HSE06 + one-dimensional multiphonon theory run on monoclinic HfO₂ (P2₁/c, monoclinic), P replacing O, on the O site with 3 Hf neighbours at a mean 2.08 Å, net spin 0 μB at charge +5 and 1 μB at charge +4, in a metastable form at charge +4 (remark: it has rearranged away from the named sites; one charge is never the lowest (negative U); other routes probably dominate; such values missed their lab check badly, and real capture can be far faster) finished: direct multiphonon capture cross-section at 300 K (electron capture at charge +5) = 1.6e-18 cm², direct multiphonon capture cross-section at 150 K (electron capture at charge +5) = 1.5e-18 cm², direct multiphonon capture cross-section at 450 K (electron capture at charge +5) = 3.5e-18 cm², direct multiphonon capture coefficient at 300 K (electron capture at charge +5) = 1.5e-11 cm³/s, activation energy of the capture cross-section near 300 K (electron capture at charge +5) = 0.03 eV
HISS + one-dimensional multiphonon theory with HSE06 coupling run on beta-Si₃N₄, N-on-Si antisite, net spin 1 μB at charge -2 and 0 μB at charge -3 (remark: the repulsion is overstated; such values missed their lab check badly, and real capture can be far faster) finished: direct multiphonon capture cross-section at 300 K (electron capture at charge -2) = 1e-19 cm²
DD-r²SCAN + one-dimensional multiphonon theory with HSE06 coupling run on 4H-SiC (P63mc), interstitial N, net spin 1 μB at charge 0 and 0 μB at charge -1, in a metastable form at charge -1 (remark: from an extrapolated curve; other routes probably dominate; such values missed their lab check badly, and real capture can be far faster) finished: direct multiphonon capture cross-section at 300 K (hole capture at charge -1) = 1.3e-20 cm²
r²SCAN + one-dimensional multiphonon theory with HSE06 coupling run on hexagonal GaN, As replacing N, net spin 1 μB at charge +1 and 0 μB at charge 0 (remark: near or past the s-wave limit, so it only shows fast capture; such values missed their lab check badly, and real capture can be far faster) finished: direct multiphonon capture cross-section at 300 K (hole capture at charge 0) = 9e-15 cm²